Calculated properties

With r²SCAN, we obtain for C on Si's site with added H near the interface of HfO2/SiO2 on Si0.75Ge0.25(001) strained to Si (3.1 Å into the Si0.75Ge0.25 from interface 1, the upper (001) face of Si0.75Ge0.25 against SiO2) (remark: one site in one model; the same calculation in HSE06 missed its lab check) a transition level above valence band of Si0.75Ge0.25 (0/-1) of 0.46 eV.
Calculations on Si_Ta in tetragonal tantalum silicide Ta₂Si in I4/mcm, No. 140 with RPBE + dilute-defect thermodynamics (remark: not checked against measurements) yield an effective formation energy at low temperature (stoichiometric crystal) of 2.42 eV.
Calculations on the reaction Cl* + H* → HCl(g) (recombinative desorption) at neighbouring atoms of two dimers in one row (Ge-Cl and Sn-H) on clean Ge(001)-(2×1) apart from the reaction site (2.56 nm² cell) with transition-state theory on rev-vdW-DF2//r2SCAN+rVV10 (remark: r2SCAN+rVV10 missed its lab check on barriers; the products lie above the transition state) yield a log10 of the rate constant of crossing the barrier in s⁻¹ (300 °C) of 5.3, a log10 of the rate constant of crossing the barrier in s⁻¹ (400 °C) of 6.4 and a log10 of the rate constant of crossing the barrier in s⁻¹ (500 °C) of 7.3.
With harmonic transition-state theory on RPBE//rev-vdW-DF2, we obtain for the reaction SiHI3* → SiI3* + H* on Si-terminated NbSi2(10-12) (remark: the path may rise further; only an estimate, as no saddle converged) a log10 of the backward rate constant in s⁻¹ (300 °C, per site at unit coverages) of 4.8 and a log10 of the reaction probability per collision from the gas (300 °C) of -6.7.
Calculations on atomic C overlayer on the Hf-N co-terminated (100) face of HfN (1.03 nm² cell) with RPBE//rev-vdW-DF2 (remark: not checked against measurements; the surface itself rearranges; the program warned about an electronic state) yield a mean formation energy per adsorbate (7.8 per nm², against CH4(g) and H2(g)) of 3.14 eV and a mean formation energy per adsorbate (9.7 per nm², against CH4(g) and H2(g)) of 3.34 eV.
Calculations on the elementary step Ta(NH)I₂* → Ta(HI)NI* on the N termination of ε-TaN(101̄1) with RPBE//rev-vdW-DF2 yield an activation barrier from the adsorbed reactant of 2.60 eV.
Calculations on gaseous nPr (name: propyl radical) with CCSD(T)//ωB97X-D3(BJ) (remark: not checked against measurements; the ion is at best metastable) yield an anion vertical detachment energy of 0.30 eV.
With ωB97M-V//ωB97X-D3(BJ), we obtain for Cl⁺ fragment ion production via e⁻ + SiCl₃(OAc) → SiCl₂(OAc) + Cl⁺ + 2e⁻ in the gas phase (remark: not checked against measurements) a thermochemical threshold energy at 0 K of 17.82 eV.
Calculations on wurtzite Al0.75Sc0.25N with Si on 6.25% of the cation sites and compensating vacancies on 2.08% of the cation sites ((0001) film at -1% biaxial strain, one quasi-random Al32Sc12Si3N48 cell, single domain) with r2SCAN+rVV10 (remark: not checked against measurements) yield an elastic constant C11 of 335 GPa, an elastic constant C12 of 155 GPa, an elastic constant C13 of 121 GPa, an elastic constant C33 of 265 GPa and an elastic constant C44 of 94 GPa.
Calculations on the gas-phase dissociative ionization e⁻ + Si(OMe)2(OtBu) → Si(OMe)2⁺ + OtBu + 2 e⁻ with PBE0-D3(BJ)//ωB97X-D3(BJ) (remark: not checked against measurements) yield a thermochemical threshold energy at 0 K of 11.29 eV.
Calculations on CH₃CH₂CHC* -> CH₃CHCHC* + H* on γ-TiAl(110) with Al termination with optB88-vdW//rev-vdW-DF2 (remark: not checked against measurements) yield a reaction energy (each species adsorbed separately) of -0.12 eV.
Calculations on polar orthorhombic (Pca21) Hf0.5Zr0.5O2 with Sr on 9.38% of the cation sites and compensating vacancies on 4.69% of the O sites (stress-free, one quasi-random Zr15Hf14Sr3O61 cell, single domain, axis 1 the long one and 3 along the polarization as counted from fluorite) with DFT-LDA (remark: not checked against measurements) yield a piezoelectric constant d33 of -4.6 pm/V, a piezoelectric constant d31 of 6.0 pm/V, a piezoelectric constant d32 of -3.7 pm/V, a piezoelectric constant d15 of 8.4 pm/V, a piezoelectric constant d24 of 11.7 pm/V and a piezoelectric constant d33,f of a clamped film (along c) of -3.65 pm/V.
Calculations on a C atom (in C6H18N3Sn; bonded to 3 H and N; C-N 1.41 Å) of reacted Sn(NMe2)4 (split into C6H18N3Sn (on Ru) and C2H6N (on Ru)) on Ru(0001) with one hcp-bound O atom per four top-layer Ru atoms (2×2 periodicity) (coverage 0.99 per nm²) with r2SCAN+rVV10 (remark: other products may be lower) yield a shortest bond length C-H of 1.09 Å, a longest bond length C-H of 1.18 Å and a height above the adsorbate-free surface's top heavy atom of 1.7 Å.
Calculations on a Mo atom (in ClMoO2; bonded to 2 O and Cl, and to 3 Mo of the surface) of reacted MoO2Cl2 (split into ClMo (on Mo), 2 × O (on Mo) and Cl (on Mo)) on pristine Mo(110) (coverage 0.89 per nm²) with r2SCAN+rVV10 (remark: other products may be lower) yield a shortest bond length Mo-O of 2.14 Å, a longest bond length Mo-O of 2.21 Å, a bond length Mo-Cl of 2.30 Å, a shortest bond length Mo-Mo (to the surface) of 2.48 Å, a longest bond length Mo-Mo (to the surface) of 2.72 Å and a height above the adsorbate-free surface's top heavy atom of 1.8 Å.
Calculations on the Si–O bond-breaking step in the wet etching of SiO₂ (modeled by the SiF₃-OSi(OH)₃ cluster) by aqueous HF with HCl (3 further explicit waters, etchant at 1 mol/L, its parts already together, associative path) with LC-ωPBE-D3(BJ)/SMD//B3LYP-D4 (remark: this method missed its lab check) yield a Gibbs energy of the fourth transition state relative to the separated reactants (Si-O breaks, 25 °C) of 28.7 kJ/mol and a Gibbs energy of the product complex relative to the separated reactants (25 °C) of 23.4 kJ/mol.
With r2SCAN + transition-state theory with a kT/h prefactor, we obtain for oxygen vacancy (V_O) in the vicinity of the Si₄O₅N₂/Si(001) interface (4.7 Å into the amorphous Si4O5N2 from interface 1, total charge 0, reaction: among the atoms of Si-Si + H2O, a step that breaks O-H and forms Si-H) (remark: one path at one site in one model; a more direct path may be much lower; may include a change elsewhere in the stack; not checked against measurements) a log10 of the zero-point-corrected reverse rate per second (at 125 °C) of -32.2 and a log10 of the zero-point-corrected reverse rate per second (at 400 °C) of -13.6.
Calculations on the band of the antisymmetric Ge-H stretch of GeH3 bonded to Si (4 modes per cell) at the reacting site after the step Ge2H6(g) → GeH3* + GeH3* (at the two atoms of one dimer (bare Si and bare Si)) on Si(001)-(2×1) surface terminated with hydrogen except at the reaction site (2.4 nm² cell) with GGA-PBEsol (remark: not checked against measurements; the product may have lower forms; rough, from few k-points) yield an infrared intensity (per cell, summed over both in-plane directions) of 540 km/mol.
Calculations on the reaction O-H* + SiH3(NiPr2) → O-SiH3* + HNiPr2 (first ligand exchange) on a-InGaZnO₄ with 6.9 OH/nm² (1.16 nm² cell) with RPBE//r2SCAN+rVV10 (remark: r2SCAN+rVV10 missed its lab check on barriers; a higher saddle may lie on the way; one patch of a glass that a learned potential made; the by-product is still bonded) yield a reverse barrier (from the adsorbed products) of 0.56 eV.
Calculations on one Ir adatom on the Co(0001) surface biaxially compressed by 3% with RPBE (remark: not checked against measurements) yield a hopping diffusion barrier in the easiest direction of 0.124 eV.
Calculations on Mo on Si's site paired with interstitial Si in Mo3Si in Pm-3n (lowest such form found) with r2SCAN + dilute-defect thermodynamics (remark: not checked against measurements) yield an effective (Arrhenius) formation energy at 300 °C (stoichiometric crystal) of 7.70 eV, an effective (Arrhenius) formation energy at 300 °C (0.2 at.% excess Mo) of 7.22 eV and an effective (Arrhenius) formation energy at 300 °C (0.2 at.% excess Si) of 8.18 eV.
Calculations on the reaction Si-CH3 + HF → Si-F + CH4 of one molecule with one Si-CH3 bond in amorphous SiC:H with a hydrogen content of 42 at.% (simulation cell Si₄₀C₄₄H₆₀) (at one 1.85 Å bond picked for a low transition state, with the attacked Si bonded to 4 C, and the leaving C to 3 H and 1 Si at angles of 105°, 111° and 116° to the bond, at the transition state) with r2SCAN+rVV10 (remark: the glass is a bond-switching model) yield a Bader charge of the attacked Si of 2.77 e, a Bader charge of the leaving C of -0.60 e, a Bader charge of the molecule's F of -0.79 e and a Bader charge of the transferred H of 0.40 e.
With HISS, we obtain for the (V_C + V_C) complex in 4H-SiC (on the quasi-cubic site of C and the quasi-cubic site of C, net spin 1 μB at charge -1 and 0 μB at charge -2) (remark: this method missed its lab check) a transition level above valence band (-1/-2) of 3.24 eV and a transition level below conduction band (-1/-2) of 0.45 eV.
Calculations on initially bare a-HfO₂ with 2.5 HCl adsorbed per nm² (1.20 nm² cell) with HSE06//r2SCAN+rVV10 (remark: a rebuilt layer, which a real surface needn't reach; one patch of a glass that a learned potential made) yield a highest occupied level of the slab's upper half (relative to vacuum) of -7.61 eV and a lowest unoccupied level of the slab's upper half (relative to vacuum) of -2.29 eV.
With HSE, we obtain for Hg_Si in β-Si₃N₄ in P6₃/m, No. 176 (net spin 2 μB at charge 0 and 1 μB at charge -1) a transition level above valence band (0/-1) of 0.90 eV and a transition level below conduction band (0/-1) of 4.87 eV.